Calculated properties

Pb₃Zr–a-ZrO₂ interface | r²SCAN (remark: a learned potential made the glass) | work function of the separated electrode: 3.703 eV | unrelaxed work of separation: 0.879 J/m^2
crystalline Mo₃Pb–a-HfO₂ interface, interfacial oxygen 4.5 nm⁻² | r²SCAN (remark: a learned potential made the glass) | work function of the separated electrode: 4.588 eV | unrelaxed work of separation: 2.055 J/m^2
crystalline Pd3Ir on amorphous HfSiO4 | r²SCAN (remark: a learned potential made the glass) | work function of the separated electrode: 5.184 eV | unrelaxed work of separation: 0.722 J/m^2
Ir3Mo on amorphous ZrO2 | r²SCAN (remark: a learned potential made the glass) | work function of the separated electrode: 4.705 eV | unrelaxed work of separation: 2.513 J/m^2
crystalline AlRu–a-ZrO₂ interface, interfacial oxygen 7 nm⁻² | r²SCAN (remark: a learned potential made the glass) | work function of the separated electrode: 5.037 eV | unrelaxed work of separation: 3.296 J/m^2
CdTl on amorphous ZrO2 | r²SCAN (remark: a learned potential made the glass) | work function of the separated electrode: 3.609 eV | unrelaxed work of separation: 0.314 J/m^2
Ir₃Ti–a-ZrO₂ interface | r²SCAN (remark: a learned potential made the glass) | work function of the separated electrode: 4.354 eV | unrelaxed work of separation: 2.540 J/m^2
crystalline MoZr–a-ZrO₂ interface, interfacial oxygen 7 nm⁻² | r²SCAN (remark: a learned potential made the glass) | work function of the separated electrode: 4.049 eV | unrelaxed work of separation: 3.715 J/m^2
Re₃Ti–a-ZrO₂ interface | r²SCAN (remark: a learned potential made the glass) | work function of the separated electrode: 3.842 eV | unrelaxed work of separation: 3.643 J/m^2
largely disordered Ta₃Ba–a-ZrO₂ interface, interfacial oxygen 7 nm⁻² | r²SCAN (remark: a learned potential made the glass) | work function of the separated electrode: 2.717 eV
Au₃Be–a-Al₂O₃ interface | r²SCAN (remark: a learned potential made the glass) | work function of the separated electrode: 4.515 eV | unrelaxed work of separation: 1.448 J/m^2
crystalline Nb₃TaN₄–a-ZrO₂ interface, interfacial oxygen 2 nm⁻² | r²SCAN (remark: a learned potential made the glass) | work function of the separated electrode: 5.179 eV | unrelaxed work of separation: 4.112 J/m^2